Compound, Space group, Case, Method, Remark, Result
cubic Ta2WMn, "Fm-3m, No. 225", "(110) surface, slab thickness = 8.8 Å", r2SCAN, -, electronic density of states near the Fermi level (within about 0.2 eV) 0.741 states/eV per atom; spin polarization near EF -22.07 %; largest atomic spin magnetic moment 3.726 Bohr magnetons
trigonal Pb2CdSe2Te, "P-3m1, No. 164", "(11-20) surface, slab thickness = 8.6 Å", WC, -, electron affinity 3.76 eV
VSn2, P6422, "(0001) surface, 12.1 Å film", PBEsol+DMFT, -, largest paramagnetic-state d-shell local moment at long times 2.912 Bohr magnetons; highest instantaneous on-site magnetic moment of the d electrons 3.253 Bohr magnetons
tetragonal IrPd3, "I4/mmm, No. 139", "V_{Ir}^× defect, 32-atom simulation cell, Ir-rich chemical potentials", PET-OMAD-S (machine-learned potential), -, ΔEf 0.65 eV
tavorite-type HFeSO5, -, "V_{O}^× defect (site 2 of 3), calculated in a cell of 32 atoms", rMS-RPBEl, not the ground state, calculated max. energy gap near EF 0.644 eV; calculated E_LUMO − E_HOMO 0.644 eV
SiAs, -, "neutral Si vacancy (site 3 of 3) in a sheet, 36-atom cell", LDA, -, electron affinity 4.66 eV
orthorhombic Nb3Ru, "Cmcm, No. 63", "(001) surface, slab thickness = 6.8 Å", LDA, -, electron work function 4.28 eV
trigonal Mg2Tl, "P31m, No. 157", "H_{i}^× defect, 54-atom simulation cell, Mg-rich chemical potentials", HSE06, doubtful: it includes the strain energy of another functional's geometry, ΔEf 0.29 eV
K5AuCl4, C2/m, -, r2SCAN+rVV10, -, V/N 31.3 Å^3/atom
monoclinic AlB3N2P2, "Cm, No. 8", -, HSE12, -, calculated minimum direct band gap 3.388 eV; median energy of optical transitions 7.657 eV
IrPt, I41/amd, "(001) surface, 3.9 Å film", LDA, doubtful: it includes the strain energy of another functional's geometry, surface formation energy 3.31 J/m2
hP16-WB3, -, "V_{W}^× defect (site 1 of 2), 48-atom simulation cell, B-rich chemical potentials", PBEsol, -, ΔEf 4.64 eV